Compound & Space group & System & Functional & Remark & Transition level above valence band (+1/-1) [eV] & Transition level below conduction band (+1/-1) [eV] \\
\hline
1T-ZrS$_{2}$ & #164 & N$_{\mathrm{S}}$ defect & HSE06 & further charges may be stable & 0.06 & 1.62 \\